First-principles data

According to AM05, K2Li2TiSe4 (space group C222) (+0.75% shear strain between [100] and [001]) has a calculated minimum direct energy gap of 1.760 eV.
At the rVV10 level, Bi4P2S3 (space group #164) shows a calculated minimum direct energy gap of 0.561 eV.
At the rev-vdW-DF2 level, C2SiTi (space group #160) (at 6 GPa) shows a calculated minimum direct energy gap of 1.374 eV.
According to PBE0, chalcopyrite BCuSe2 (space group #122) has a calculated minimum direct energy gap of 3.074 eV.
According to PBEsol, HgO6Ta2 (space group #44) has a calculated minimum direct energy gap of 1.814 eV.
According to revPBE0+SOC, Ge3N8Si2Sn (space group #160) has a calculated minimum direct energy gap of 4.097 eV.
According to HISS, CaO8SZr2 (space group #65) has a calculated minimum direct energy gap of 4.763 eV, a reciprocal of the direction-averaged inverse hole effective mass of 2.574 mₑ, a Hill shear modulus of 106.1 GPa, a VRH-averaged elastic modulus E of 274.4 GPa, an isotropic Poisson ratio (VRH) of 0.293 and a longitudinal sound velocity vl (polycrystalline) of 8.748 km s⁻¹.
According to r²SCAN, Al2InGaNSb3 (space group Amm2) has a calculated minimum direct energy gap of 0.555 eV.
At the LAK level, 2H-AuAlO2 (space group P63/mmc) shows a calculated minimum direct energy gap of 2.578 eV.
According to HSE06, Al2PSb (space group Pmc21) (at 2 GPa) has a calculated minimum direct energy gap of 1.451 eV.
According to r2SCAN+rVV10, rock-salt lead selenide (space group #225) (+1% biaxial strain in the (110) plane) has a calculated minimum direct energy gap of 0.599 eV. In the lab, unstrained PbSe (rocksalt, Fm-3m) shows a smallest direct gap of 0.29 eV (300 K, direct).
According to DD-r2SCANH, Al2Ga3InP6 (space group #25) has a calculated minimum direct energy gap of 2.261 eV.
According to evGW0@r2SCAN, Al2As3Ga (space group #20) has a calculated minimum direct energy gap of 1.887 eV.
According to HSE12, FrGaO2 (space group I-42d) (-2.4% biaxial strain in the (001) plane) has a calculated minimum direct energy gap of 5.107 eV.
At the HSE06 level, AgCl4Cs5 (space group #139) (+0.8% uniaxial strain along [001]) shows a calculated minimum direct energy gap of 1.888 eV, an E(ε) − E(0) of 0.192 meV/atom and a uniaxial normal stress (compression negative) of 0.163 GPa.
According to DD-r2SCANH, BeS (space group P42/mnm) (+1% uniaxial strain along [001], other dimensions held) has a calculated minimum direct energy gap of 5.600 eV.